DFT results

orthorhombic Hf0.5Zr0.5O2(100) on amorphous SiO2, Hf atom (bonded to 2 F at 1.92 to 2.14 Å and 4 O at 1.95 to 2.25 Å; bonded to the added F; 0.9 Å into the orthorhombic Hf0.5Zr0.5O2 from the interface) at an O vacancy with added 2 F (charge 0; at the interface) in a stack
functional: r2SCAN ΔSCF on HSE06 geometries
remark: atoms' shifts narrowly missed their lab check; one small model of the interface; the alloy is an ordered stand-in; the frozen core made Hf's shifts 21% too large in test molecules
core-level Hf 4f binding-energy shift (relative to the same atom without the defect): -0.05 eV

m-phase HfO₂(001) on an amorphous SiO₂ layer, Hf atom (bonded to 5 O at 1.96 to 2.17 Å; 6.1 Å from the defect's centre; 1.2 Å into the monoclinic HfO2 from the interface) at an O vacancy with added 2 H (charge +4; 0.5 Å into the amorphous SiO2 from the interface) in a stack
functional: HSE06 ΔSCF
remark: atoms' shifts narrowly missed their lab check; one small model of the interface; atoms move off their sites; the passivant doesn't stay bonded at the defect; the frozen core made Hf's shifts 21% too large in test molecules
core-level Hf 4f binding-energy shift (relative to the mean line inside the monoclinic HfO2 without the defect): 1.55 eV

La-doped HfO2/SiO2 on Si(001), Hf atom (bonded to 7 O at 2.02 to 2.33 Å; 2.1 Å into the amorphous HfO2 from the SiO2/HfO2 interface nearest the channel's lower face) in a stack
functional: r2SCAN ΔSCF on HSE06 geometries
remark: atoms' shifts narrowly missed their lab check; one small model of the interface; a final state kept from drawing electrons into an empty level; the frozen core made Hf's shifts 21% too large in test molecules
core-level Hf 4f binding-energy shift (relative to the mean line inside the amorphous HfO2): -0.19 eV

HfO2 on Si(001), Hf atom (bonded to 5 O at 2.02 to 2.18 Å; 2.1 Å from the defect's centre; 2.5 Å into the amorphous HfO2 from the interface) at an O vacancy (charge 0; 2.7 Å into the amorphous HfO2 from the interface) in a stack
functional: PBEsol ΔSCF on HSE06 geometries
remark: atoms' shifts narrowly missed their lab check; one small model of the interface; the frozen core made Hf's shifts 21% too large in test molecules
core-level Hf 4f binding-energy shift (relative to the mean line inside the amorphous HfO2 without the defect): -0.55 eV
initial-state part of the Hf 4f shift (relative to the mean line inside the amorphous HfO2 without the defect): -0.09 eV
final-state (screening) part of the Hf 4f shift (relative to the mean line inside the amorphous HfO2 without the defect): -0.46 eV

HfO₂ on In₃GaZn₂O₈ (both amorphous), Hf atom (bonded to 6 O at 1.94 to 2.68 Å; 3.2 Å from the defect's centre; 4.7 Å into the amorphous HfO2 from the interface) at an O vacancy (charge 0; 5.5 Å into the amorphous HfO2 from the interface) in a stack
functional: HSE06 ΔSCF
remark: atoms' shifts narrowly missed their lab check; one small model of the interface; the frozen core made Hf's shifts 21% too large in test molecules
core-level Hf 4f binding-energy shift (relative to the same atom without the defect): -0.31 eV

β-silicon nitride, Mg(Si)–Hf(Si) pair, charge -2, atom: Hf with 5 N at 1.89 to 2.70 Å, part of the defect
functional: HSE06 ΔSCF on r2SCAN geometries
remark: such values missed their lab check, which had only other elements; the frozen core may make Hf's shifts 10 to 20% too large
core-level Hf 4f binding-energy shift (relative to Hf on Si's site at charge 0): -1.50 eV

ordered Hf₀.₅Zr₀.₅O₂ [Pc, No. 7], Hᵢ–La(Hf) pair, polar orthorhombic phase, Hf and Zr in alternate (001) planes, charge -2, atom: Hf with 7 O at 2.10 to 2.30 Å and 1 H at 2.15 Å, 2.2 Å from the defect
functional: r2SCAN ΔSCF
remark: such values missed their lab check, which had only other elements; the frozen core may make Hf's shifts 10 to 20% too large
core-level Hf 4f binding-energy shift (relative to the perfect crystal): -0.28 eV
initial-state part of the Hf 4f shift (relative to the perfect crystal): -0.16 eV
final-state (screening) part of the Hf 4f shift (relative to the perfect crystal): -0.12 eV

alpha-alumina [R3̄c, No. 167], Mg(Al)–Hf(Al) pair, charge 0, atom: Hf with 6 O at 1.95 to 2.15 Å, part of the defect
functional: PBEsol ΔSCF on r2SCAN geometries
remark: such values missed their lab check, which had only other elements; the frozen core may make Hf's shifts 10 to 20% too large
core-level Hf 4f binding-energy shift (relative to Hf on Al's site at charge +1): -0.51 eV

HfO₂/SiO₂ on Si₀.₇₅Ge₀.₂₅(001) pseudomorphically strained to Si, Hf atom (bonded to 7 O at 2.07 to 2.30 Å; 4.0 Å into the amorphous HfO2 from the SiO2/HfO2 interface nearest the channel's upper face) in a stack
functional: r2SCAN ΔSCF on HSE06 geometries
remark: atoms' shifts narrowly missed their lab check; one small model of the interface; the alloy is an ordered stand-in; a final state kept from drawing electrons into an empty level; the frozen core made Hf's shifts 21% too large in test molecules
core-level Hf 4f binding-energy shift (relative to the mean line inside the amorphous HfO2): 0.07 eV

monoclinic hafnium oxide, point defect Te(O), charge +2, on the O site with 3 Hf at 2.04 to 2.14 Å, atom: Hf with 6 O at 2.02 to 2.44 Å and 1 Te at 2.60 Å, 2.5 Å from the defect
functional: HSE06 ΔSCF on r2SCAN geometries
remark: such values missed their lab check, which had only other elements; the frozen core may make Hf's shifts 10 to 20% too large
core-level Hf 4f binding-energy shift (relative to the perfect crystal): 0.09 eV

a-HfO₂-coated WS₂ monolayer, Hf atom (bonded to 1 F at 1.91 Å and 6 O at 2.00 to 2.70 Å; bonded to the added F; 3.2 Å into the amorphous HfO2 from the interface) at an O dangling bond (backed by one Hf) with F in place of the O (charge 0; 1.5 Å into the amorphous HfO2 from the interface) in a stack
functional: r2SCAN ΔSCF on HSE06+D3(BJ) geometries
remark: atoms' shifts narrowly missed their lab check; one small model of the interface; the frozen core made Hf's shifts 21% too large in test molecules
core-level Hf 4f binding-energy shift (relative to the mean line inside the amorphous HfO2 without the defect): 0.30 eV